Relaxed structures from a DFT study of randomly placed Sb atoms on Ir sites in Ir (Fm-3m); 2.9 per 100 lattice sites

They can include metastable forms, forms that only their symmetry keeps from distorting, and reference structures, such as a clean host or a free molecule. Many lattices were held, and may come from another functional. Learned potentials proposed many of the starting structures, and made any amorphous part.

A periodic cell (202 Ir and 6 Sb atoms), relaxed in PBEsol with the lattice free:
208
Lattice="3.8513 -9.6238 9.6231 3.8473 -7.7014 -11.5483 13.4601 5.7694 0.0027" pbc="T T T"
Ir 5.745 -7.672 -9.605
Ir 11.558 -5.764 -9.613
Ir 7.684 -5.719 -9.55
Ir 9.627 -3.831 -9.609
Ir 13.432 -3.816 -9.616
Ir 17.335 -3.833 -9.608
Ir 15.388 -1.93 -9.619
Ir 3.838 -7.697 -7.689
Ir 7.7 -7.672 -7.665
Ir 11.552 -7.703 -7.677
Ir 5.788 -5.766 -7.706
Ir 9.629 -5.768 -7.688
Ir 13.433 -5.778 -7.662
Ir 17.339 -5.799 -7.656
Ir 7.702 -3.821 -7.677
Ir 11.54 -3.843 -7.693
Ir 15.391 -3.841 -7.681
Ir 13.463 -1.924 -7.695
Ir 15.379 -0.004 -7.696
Ir 5.739 -9.631 -7.648
Ir 9.655 -9.631 -7.645
Ir 9.62 -11.553 -5.765
Ir 7.699 -9.623 -5.771
Ir 11.561 -9.625 -5.753
Ir 5.773 -7.708 -5.769
Ir 9.618 -7.699 -5.76
Ir 13.46 -7.703 -5.766
Ir 17.313 -7.708 -5.764
Ir 3.888 -5.793 -5.831
Ir 7.695 -5.769 -5.759
Ir 11.529 -5.777 -5.753
Ir 15.384 -5.783 -5.766
Ir 5.774 -3.852 -5.785
Ir 9.624 -3.855 -5.775
Ir 13.459 -3.858 -5.772
Ir 7.716 -1.938 -5.811
Ir 11.536 -1.93 -5.776
Ir 15.386 -1.94 -5.781
Ir 13.425 -0.001 -5.802
Ir 5.783 -11.561 -5.748
Ir 17.297 -3.862 -5.747
Ir 7.688 -11.542 -3.853
Ir 5.774 -5.784 -3.858
Ir 3.875 -3.883 -3.912
Ir 7.699 -3.867 -3.858
Ir 13.431 -1.968 -3.85
Ir 5.825 -1.929 -3.905
Ir 9.615 -1.937 -3.851
Ir 7.709 -0.034 -3.909
Ir 11.539 -0.015 -3.851
Sb 15.376 -0.016 -3.857
Ir 13.413 1.944 -3.857
Ir 9.618 -13.461 -3.85
Ir 11.532 -11.531 -3.844
Ir 15.393 -11.539 -3.85
Ir 5.783 -9.643 -3.844
Ir 9.626 -9.631 -3.847
Ir 13.464 -9.625 -3.847
Ir 17.315 -9.622 -3.842
Ir 3.882 -7.731 -3.838
Ir 7.697 -7.708 -3.85
Ir 11.543 -7.705 -3.839
Ir 15.385 -7.705 -3.848
Ir 19.233 -7.71 -3.84
Ir 9.631 -5.778 -3.85
Ir 13.465 -5.782 -3.846
Ir 17.308 -5.786 -3.841
Ir 11.524 -3.869 -3.843
Ir 15.386 -3.857 -3.849
Sb 3.839 -2.035 -2.011
Ir 5.771 -0.031 -1.955
Ir 7.703 -17.313 -1.925
Ir 9.565 -15.332 -1.925
Ir 11.545 -13.46 -1.922
Ir 7.681 -13.439 -1.924
Ir 15.41 -13.399 -1.891
Ir 5.771 -11.551 -1.922
Ir 9.618 -11.547 -1.923
Ir 13.466 -11.541 -1.921
Ir 17.321 -11.537 -1.922
Ir 7.699 -9.626 -1.923
Ir 11.543 -9.62 -1.917
Ir 15.391 -9.619 -1.925
Ir 19.237 -9.625 -1.918
Ir 5.781 -7.713 -1.922
Ir 9.615 -7.703 -1.924
Ir 13.463 -7.701 -1.922
Ir 17.31 -7.702 -1.919
Ir 3.878 -5.799 -1.911
Ir 7.711 -5.807 -1.928
Ir 11.54 -5.787 -1.922
Ir 15.384 -5.779 -1.922
Ir 1.879 -3.881 -1.906
Ir 5.82 -3.898 -1.926
Ir 9.61 -3.86 -1.923
Ir 13.459 -3.866 -1.922
Ir 17.311 -3.863 -1.919
Ir 11.541 -1.966 -1.932
Ir 15.374 -1.968 -1.891
Ir 7.701 -1.928 -1.939
Ir 9.64 -0.039 -1.931
Ir 13.405 -0.033 -1.895
Ir 11.526 1.924 -1.924
Ir 13.449 3.847 -1.933
Ir 7.686 -15.38 0.004
Ir 9.616 -13.455 0.004
Ir 7.697 -11.542 0.001
Ir 11.546 -11.544 0.001
Ir 15.383 -11.511 0.019
Ir 5.771 -9.629 -0.001
Ir 9.623 -9.628 -0.001
Ir 13.47 -9.623 0.004
Ir 17.322 -9.621 0.001
Ir 3.851 -7.709 0.002
Ir 7.701 -7.714 -0.004
Ir 11.542 -7.704 -0.002
Ir 15.386 -7.699 -0.004
Ir 19.235 -7.702 0.007
Ir 5.789 -5.797 0.013
Ir 9.621 -5.778 -0.002
Ir 13.462 -5.783 0.002
Ir 17.311 -5.783 -0.004
Ir 3.845 -3.925 0.007
Ir 7.711 -3.872 0.001
Ir 11.531 -3.862 0.002
Ir 15.382 -3.878 0.014
Ir 13.455 -1.955 0.005
Ir 1.892 -1.908 0.012
Ir 5.819 -1.944 0.006
Ir 9.606 -1.943 0.001
Ir 7.685 -0.029 0.031
Ir 11.521 -0.041 -0.006
Ir 15.374 -0.032 0
Sb 3.855 0.206 -0.007
Ir 9.611 1.928 0.001
Ir 13.458 1.905 -0.013
Ir 5.815 2.003 0.032
Ir 11.55 3.886 -0.029
Ir 7.7 -13.47 1.918
Ir 5.77 -11.53 1.905
Ir 9.619 -11.545 1.922
Ir 13.47 -11.545 1.931
Ir 7.699 -9.626 1.918
Ir 11.543 -9.618 1.92
Ir 15.374 -9.623 1.909
Ir 5.776 -7.71 1.927
Ir 9.622 -7.699 1.92
Ir 13.462 -7.698 1.922
Ir 17.302 -7.702 1.919
Ir 3.843 -5.799 1.94
Ir 7.709 -5.807 1.921
Ir 11.542 -5.78 1.921
Ir 15.388 -5.776 1.921
Ir 1.877 -3.898 1.927
Ir 5.817 -3.898 1.931
Ir 9.619 -3.857 1.924
Ir 13.459 -3.861 1.928
Ir 17.303 -3.851 1.922
Ir 15.391 -1.958 1.927
Ir 11.539 -1.937 1.933
Ir 13.474 -0.063 1.93
Ir 9.589 -0.038 1.929
Sb 11.535 1.923 1.946
Sb 3.853 -2.025 2.011
Ir 7.686 -1.959 1.951
Ir 5.814 0.014 1.954
Ir 5.772 -13.445 3.802
Ir 7.701 -11.545 3.839
Ir 5.766 -9.628 3.838
Ir 9.624 -9.621 3.833
Ir 13.475 -9.621 3.843
Ir 3.849 -7.7 3.845
Ir 7.685 -7.695 3.822
Ir 11.545 -7.697 3.846
Ir 15.389 -7.702 3.827
Ir 9.622 -5.77 3.839
Ir 13.465 -5.775 3.845
Ir 17.293 -5.781 3.826
Ir 11.539 -3.838 3.838
Ir 5.77 -5.782 3.855
Ir 3.844 -3.909 3.907
Ir 7.703 -3.859 3.857
Ir 15.385 -3.856 3.854
Ir 9.608 -1.932 3.853
Ir 13.463 -1.935 3.857
Ir 11.536 -0.037 3.889
Ir 15.385 -0.022 3.867
Ir 5.733 -11.56 5.724
Ir 7.69 -9.6 5.733
Ir 9.594 -7.689 5.729
Ir 13.496 -7.702 5.743
Ir 7.693 -5.746 5.749
Ir 11.544 -5.743 5.743
Ir 5.772 -7.698 5.766
Ir 3.854 -5.8 5.8
Ir 15.383 -5.755 5.78
Ir 13.469 -3.853 5.771
Ir 9.622 -3.846 5.772
Ir 17.299 -3.848 5.752
Ir 11.543 -1.941 5.79
Ir 15.381 -1.93 5.778
Ir 7.703 -7.645 7.639
Ir 5.73 -9.606 7.674
Ir 3.836 -7.682 7.697
Sb 11.54 -7.699 7.684
Ir 9.592 -5.724 7.692
Ir 13.485 -5.739 7.698
Ir 15.404 -3.818 7.69

A periodic cell (202 Ir and 6 Sb atoms), relaxed in PBEsol with the lattice free:
208
Lattice="3.8427 -7.6932 -11.5458 -11.5434 3.8501 -7.7047 7.6925 11.5452 -3.8499" pbc="T T T"
Ir -3.847 1.932 -21.171
Ir -1.943 3.866 -21.172
Ir -0.012 5.784 -21.168
Ir -3.855 3.852 -19.252
Ir -1.934 5.775 -19.257
Ir -0.015 7.703 -19.254
Ir -5.794 -1.903 -19.249
Ir -3.852 0.007 -19.245
Ir -1.942 1.936 -19.238
Ir -0.014 3.853 -19.248
Ir 1.898 5.784 -19.225
Ir -5.787 -3.84 -17.325
Ir -7.706 -1.924 -17.328
Ir -3.862 -1.916 -17.316
Ir -5.779 0.007 -17.326
Ir -1.944 -0.001 -17.296
Ir 1.916 0.008 -17.308
Ir -3.847 1.926 -17.332
Ir -0.018 1.931 -17.321
Ir 3.851 1.93 -17.31
Ir 1.916 3.849 -17.319
Ir -1.933 3.856 -17.326
Ir 5.762 3.854 -17.316
Ir -3.862 5.769 -17.335
Ir -0.014 5.77 -17.341
Ir 3.847 5.778 -17.326
Ir -1.953 7.698 -17.35
Ir 1.912 7.694 -17.334
Ir -0.024 9.622 -17.347
Ir -0.058 7.682 -15.452
Ir 1.89 9.62 -15.478
Ir -3.855 -3.851 -15.404
Ir -0.01 -3.837 -15.375
Ir -5.782 -1.922 -15.409
Ir -1.927 -1.908 -15.384
Ir 1.922 -1.915 -15.388
Ir -7.718 0.004 -15.428
Ir -3.854 0.005 -15.407
Ir 0.013 0.007 -15.41
Ir 3.846 0.003 -15.39
Ir -5.779 1.925 -15.417
Ir -1.93 1.935 -15.401
Ir 1.921 1.931 -15.397
Ir 5.767 1.93 -15.392
Ir -0.007 3.843 -15.404
Ir 3.846 3.847 -15.398
Ir 7.695 3.846 -15.393
Ir -3.864 3.863 -15.427
Ir 1.917 5.739 -15.437
Ir -1.933 5.763 -15.424
Ir 5.774 5.77 -15.402
Ir -3.861 7.697 -15.419
Ir 3.862 7.706 -15.425
Ir -1.938 9.627 -15.413
Ir -0.018 -5.769 -13.452
Ir -1.917 -3.848 -13.488
Ir 1.921 -3.838 -13.462
Ir -3.853 -1.947 -13.511
Ir 0.005 -1.921 -13.472
Ir 3.846 -1.903 -13.455
Ir -5.816 0.023 -13.539
Ir -1.898 -0.001 -13.506
Ir 1.918 0.006 -13.471
Ir 5.772 0.007 -13.469
Ir -7.694 1.923 -13.49
Ir 0.003 1.933 -13.475
Ir 3.847 1.928 -13.474
Ir 7.687 1.927 -13.466
Ir -3.854 1.958 -13.509
Ir -1.94 3.834 -13.502
Ir 5.782 3.836 -13.474
Ir -5.783 3.854 -13.489
Ir 1.923 3.854 -13.48
Ir 9.611 3.852 -13.472
Ir -0.027 5.745 -13.486
Ir 3.875 5.747 -13.478
Ir -3.859 5.765 -13.489
Ir 7.685 5.771 -13.474
Ir -5.788 7.69 -13.489
Ir -1.934 7.659 -13.515
Sb 1.913 7.698 -13.472
Ir 5.76 7.688 -13.474
Ir -3.898 9.626 -13.531
Ir -0.005 9.641 -13.534
Ir -1.946 11.612 -13.544
Sb -1.948 9.706 -11.654
Ir -1.892 -1.95 -11.55
Ir -7.704 0.006 -11.576
Sb -3.848 0.004 -11.561
Ir 0 0.006 -11.551
Ir 3.848 -0.001 -11.555
Ir 1.927 1.926 -11.551
Ir -9.629 1.951 -11.588
Ir -5.803 1.95 -11.554
Ir -1.879 1.959 -11.565
Ir -3.857 3.845 -11.562
Ir 3.849 3.85 -11.554
Ir -7.708 3.871 -11.562
Ir -1.938 5.735 -11.588
Ir -5.791 5.777 -11.575
Ir 5.774 5.765 -11.551
Ir 9.603 5.777 -11.558
Ir -3.884 7.688 -11.57
Ir 7.682 7.7 -11.554
Ir -3.892 11.599 -11.561
Ir 3.839 -7.691 -11.545
Ir 1.912 -5.765 -11.547
Ir 0.008 -3.855 -11.542
Ir 3.848 -3.846 -11.547
Ir 1.92 -1.922 -11.549
Ir 5.77 -1.92 -11.544
Ir 5.762 1.929 -11.548
Ir 7.692 3.85 -11.545
Ir 0.019 3.857 -11.549
Ir 1.93 5.727 -11.521
Ir -0.025 7.689 -11.509
Ir 3.873 7.682 -11.505
Ir -5.767 9.624 -11.547
Ir 1.907 9.658 -11.521
Ir -0.005 11.567 -11.541
Ir -1.929 13.471 -11.549
Ir -7.735 1.943 -9.669
Ir -5.794 3.869 -9.653
Ir 1.929 -3.848 -9.622
Ir -3.815 -1.931 -9.596
Ir 0.004 -1.943 -9.641
Ir 3.844 -1.917 -9.629
Ir -5.801 -0.037 -9.638
Ir -1.876 0.005 -9.598
Ir 1.927 -0.002 -9.631
Ir 5.763 0.003 -9.628
Ir 0.003 1.927 -9.62
Ir 3.861 1.923 -9.645
Ir -3.821 1.962 -9.645
Ir 1.952 3.82 -9.613
Ir 5.768 3.847 -9.631
Ir -9.627 3.857 -9.624
Ir -1.92 3.863 -9.63
Ir -3.886 5.735 -9.624
Ir 0.041 5.742 -9.621
Ir -7.688 5.785 -9.612
Ir 3.852 5.772 -9.619
Ir 7.688 5.774 -9.629
Ir -5.77 7.695 -9.627
Ir 1.926 7.702 -9.624
Ir 5.78 7.703 -9.614
Ir -3.882 9.631 -9.615
Ir 0.031 9.634 -9.584
Ir 3.831 9.607 -9.613
Ir 1.931 11.534 -9.573
Ir -1.932 11.563 -9.596
Ir -0.034 13.486 -9.585
Sb -1.939 7.609 -9.521
Ir -1.907 -1.939 -7.695
Ir 1.923 -1.927 -7.711
Ir -3.825 -0.026 -7.706
Ir 0.014 -0.025 -7.716
Ir 3.853 0 -7.708
Sb -5.762 1.936 -7.699
Ir -1.954 1.932 -7.718
Ir 1.964 1.927 -7.733
Ir 5.764 1.924 -7.706
Ir -7.733 3.878 -7.698
Ir -3.819 3.889 -7.683
Ir 0.008 3.867 -7.721
Ir 3.859 3.853 -7.695
Ir -5.788 5.768 -7.701
Ir 1.933 5.768 -7.696
Ir 5.752 5.772 -7.72
Ir -3.897 7.695 -7.652
Ir 3.845 7.694 -7.699
Ir 7.674 7.704 -7.716
Ir 1.931 9.608 -7.668
Ir 5.765 9.623 -7.693
Ir -1.923 9.662 -7.66
Ir 3.85 11.542 -7.681
Ir -0.004 11.551 -7.688
Ir -1.903 5.74 -7.637
Ir 0.038 7.685 -7.646
Ir 1.92 -3.846 -5.782
Ir 0.006 -1.919 -5.773
Ir -1.951 -0.036 -5.769
Ir 1.945 -0.025 -5.787
Sb 0.008 1.924 -5.768
Ir 3.839 1.928 -5.781
Ir 1.956 3.883 -5.769
Ir -3.86 5.785 -5.766
Ir 0.014 5.767 -5.755
Ir 3.867 5.787 -5.769
Ir 1.945 7.697 -5.753
Ir 5.759 7.699 -5.775
Ir 3.846 9.625 -5.773
Ir 7.685 9.621 -5.767
Ir 5.767 11.545 -5.767
Ir -3.812 1.921 -5.736
Ir -5.769 3.883 -5.744
Ir -1.944 3.858 -5.734
Ir -5.766 1.92 -3.853
Ir -0.009 -0.018 -3.817
Ir -1.941 1.928 -3.797
Ir 1.959 1.927 -3.816
Ir 0.008 3.884 -3.803
Ir 3.852 3.858 -3.845
Ir 1.932 5.778 -3.84
Ir 3.847 7.698 -3.848
Ir 5.752 9.638 -3.848
Ir -0.007 1.926 -1.925
Ir 1.929 3.855 -1.914

A periodic cell (202 Ir and 6 Sb atoms), relaxed in PBEsol with the lattice free:
208
Lattice="0 11.5407 -7.696 -0.0009 -7.6929 -11.5425 -15.4024 -0.0006 -0.0007" pbc="T T T"
Ir -15.396 1.911 -17.309
Ir -11.574 1.907 -17.313
Ir -7.681 1.942 -17.316
Ir -3.865 1.879 -17.315
Ir -13.484 3.837 -17.32
Ir -9.661 3.813 -17.319
Ir -5.744 3.817 -17.321
Sb -1.922 3.844 -17.321
Ir -13.512 -1.931 -15.358
Ir -9.601 -1.924 -15.365
Ir -11.554 0.023 -15.355
Ir -7.696 -0.003 -15.385
Ir -3.85 -0.009 -15.389
Ir -0.005 -0.008 -15.39
Ir -13.48 1.925 -15.385
Ir -9.626 1.914 -15.404
Ir -5.775 1.919 -15.387
Ir -1.928 1.889 -15.354
Ir -11.562 3.845 -15.392
Ir -7.697 3.82 -15.365
Ir -3.87 3.843 -15.359
Ir -15.376 3.852 -15.357
Ir -13.501 5.76 -15.4
Ir -9.674 5.759 -15.354
Ir -5.718 5.768 -15.368
Ir -1.909 5.786 -15.359
Ir -13.487 -3.85 -13.471
Ir -9.63 -3.85 -13.476
Ir -5.77 -3.849 -13.48
Ir -1.924 -3.834 -13.491
Ir -11.551 -1.922 -13.466
Ir -7.684 -1.902 -13.465
Ir -3.858 -1.922 -13.461
Ir -13.484 0.001 -13.474
Ir -9.629 0.005 -13.468
Ir -5.766 0.005 -13.474
Ir -1.927 -0.012 -13.459
Ir -11.56 1.93 -13.46
Ir -7.701 1.905 -13.463
Ir -3.846 1.918 -13.47
Ir -0.001 1.916 -13.468
Ir -13.479 3.836 -13.451
Ir -9.631 3.81 -13.485
Ir -1.92 3.84 -13.465
Ir -15.401 5.773 -13.458
Ir -11.607 5.771 -13.476
Ir -7.673 5.763 -13.494
Ir -9.636 7.694 -13.457
Ir -0.011 -1.924 -13.447
Ir -5.777 3.835 -13.448
Ir -3.832 5.768 -13.443
Ir -5.762 7.66 -13.429
Ir -9.662 -5.778 -11.585
Ir -5.743 -5.772 -11.59
Ir -1.924 -5.733 -11.576
Ir -11.564 -3.847 -11.557
Ir -7.702 -3.815 -11.587
Ir -3.839 -3.845 -11.554
Ir -13.498 -1.922 -11.569
Ir -9.647 -1.918 -11.564
Ir -5.762 -1.916 -11.567
Ir -1.903 -1.916 -11.568
Ir -7.701 0.016 -11.554
Ir -9.626 1.939 -11.552
Ir -5.755 1.92 -11.553
Ir -13.477 -5.767 -11.545
Ir -15.4 -3.853 -11.545
Ir -15.399 0.012 -11.54
Ir -11.56 0.013 -11.549
Ir -3.847 0.013 -11.545
Ir -13.501 1.908 -11.541
Ir -1.924 1.925 -11.541
Ir -11.596 3.813 -11.548
Ir -7.664 3.813 -11.548
Ir -3.843 3.844 -11.545
Ir -0.003 3.843 -11.543
Ir -13.475 5.773 -11.542
Sb -9.627 5.762 -11.533
Ir -5.778 5.756 -11.523
Ir -1.925 5.772 -11.54
Ir -15.399 7.691 -11.54
Ir -11.597 7.721 -11.531
Ir -7.664 7.722 -11.526
Ir -3.845 7.69 -11.535
Ir -9.668 -3.843 -9.66
Ir -5.744 -3.825 -9.658
Ir -11.609 -1.912 -9.658
Ir -7.693 -1.929 -9.694
Ir -3.796 -1.911 -9.659
Ir -9.627 0.028 -9.652
Ir -11.559 -5.774 -9.621
Sb -7.706 -5.768 -9.619
Ir -3.88 -5.75 -9.621
Ir -15.37 -5.742 -9.622
Ir -13.471 -3.833 -9.627
Ir -1.918 -3.847 -9.625
Ir -0.002 -1.926 -9.619
Ir -13.487 -0.004 -9.622
Ir -5.769 0.031 -9.646
Ir -1.922 -0.002 -9.621
Ir -11.56 1.91 -9.636
Ir -7.697 1.927 -9.617
Ir -3.843 1.928 -9.622
Ir -0.004 1.922 -9.622
Ir -9.624 3.815 -9.595
Ir -5.765 3.845 -9.619
Ir -13.489 3.851 -9.62
Ir -1.927 3.851 -9.62
Ir -11.583 5.767 -9.579
Ir -7.654 5.762 -9.593
Ir -3.848 5.765 -9.614
Ir -0.015 5.769 -9.636
Ir -13.49 7.696 -9.613
Ir -9.626 7.72 -9.591
Ir -5.763 7.693 -9.615
Ir -1.927 7.676 -9.626
Ir -11.551 9.631 -9.637
Ir -7.699 9.607 -9.631
Ir -3.853 9.617 -9.625
Ir -0.002 9.618 -9.626
Ir -11.594 -3.869 -7.697
Ir -7.698 -3.881 -7.661
Ir -3.81 -3.862 -7.693
Ir -0.001 -3.841 -7.694
Ir -13.482 -1.918 -7.692
Sb -9.621 -1.915 -7.705
Sb -5.781 -1.92 -7.688
Ir -1.922 -1.921 -7.689
Ir -11.59 0.028 -7.698
Ir -3.818 0.026 -7.693
Ir -0.002 0.002 -7.698
Ir -7.693 0.065 -7.695
Ir -13.496 1.933 -7.703
Ir -9.643 1.915 -7.682
Ir -5.754 1.937 -7.698
Ir -1.915 1.938 -7.702
Ir -11.554 3.806 -7.72
Ir -7.693 3.836 -7.688
Ir -3.851 3.838 -7.693
Ir -0.009 3.835 -7.698
Ir -13.527 5.763 -7.713
Ir -9.599 5.77 -7.725
Ir -5.76 5.768 -7.68
Ir -1.926 5.768 -7.692
Ir -11.553 7.727 -7.727
Ir -7.696 7.697 -7.699
Ir -3.848 7.69 -7.7
Ir -0.005 7.696 -7.697
Ir -13.48 9.614 -7.703
Ir -9.628 9.627 -7.685
Ir -5.774 9.607 -7.701
Ir -1.927 9.58 -7.737
Ir -13.493 -3.843 -5.77
Ir -1.917 -3.833 -5.753
Ir -0.001 -1.92 -5.772
Ir -13.486 0.009 -5.775
Ir -1.917 0.012 -5.772
Ir -11.563 1.926 -5.764
Ir -7.684 1.92 -5.761
Ir -3.843 1.931 -5.765
Ir -0.018 1.913 -5.763
Ir -13.511 3.817 -5.772
Ir -9.594 3.818 -5.77
Ir -5.773 3.846 -5.766
Ir -1.924 3.85 -5.771
Ir -15.399 5.777 -5.783
Sb -11.55 5.77 -5.775
Ir -7.699 5.771 -5.775
Ir -3.853 5.772 -5.779
Ir -13.486 7.708 -5.768
Ir -9.594 7.729 -5.768
Ir -5.791 7.683 -5.771
Ir -1.93 7.698 -5.77
Ir -11.59 -1.921 -5.747
Ir -7.699 -1.909 -5.686
Ir -3.814 -1.919 -5.741
Ir -9.63 0.037 -5.742
Ir -5.774 0.038 -5.738
Ir -0.005 3.849 -3.854
Ir -3.847 3.859 -3.855
Ir -5.772 5.771 -3.853
Ir -1.924 5.766 -3.852
Ir -13.511 -1.91 -3.841
Ir -9.646 -1.922 -3.836
Ir -5.74 -1.911 -3.834
Ir -1.91 -1.925 -3.836
Ir -11.564 -0.004 -3.841
Ir -7.697 -0.001 -3.832
Ir -3.845 -0.002 -3.845
Ir 0.001 0 -3.846
Ir -13.477 1.922 -3.847
Ir -9.625 1.934 -3.834
Ir -5.773 1.941 -3.834
Ir -1.93 1.921 -3.843
Ir -11.558 3.82 -3.821
Ir -7.697 3.852 -3.843
Ir -13.473 0.001 -1.933
Ir -9.627 0.002 -1.922
Ir -5.786 0.007 -1.934
Ir -1.922 0.001 -1.919
Ir -11.573 1.909 -1.927
Ir -7.704 1.926 -1.922
Ir -3.831 1.928 -1.947
Ir 0 1.927 -1.933
Ir -15.373 0.004 -0.035
Ir -11.565 -0.002 -0.005
Ir -7.697 -0.022 -0.032
Ir -3.869 -0.004 -0.038
